Au4Cu2Li3 [C2/m] / r2SCAN / heat of formation -0.33 eV/atom
Ca8Mg5Zn [Cmmm] / GAM (remark: doubtful: it includes the strain energy of another functional's geometry) / ΔH_mix relative to Ca4Mg3 (I4/mmm) and Ca4Zn3 (I4/mmm) -2.428 meV/atom
Co2PtNi3Al6 [P2/m], (100) surface, 18.3 Å film / r2SCAN / magnetic moment 0.17 Bohr magnetons per atom
Au2Cu2Sn3Bi [P3m1], neutral Sn_Au defect (next to 3 Bi, 2 Cu and 3 Sn), 32-atom cell / r2SCAN+rVV10 / electronic density of states near the Fermi level (within about 0.4 eV) 0.390 states/eV per atom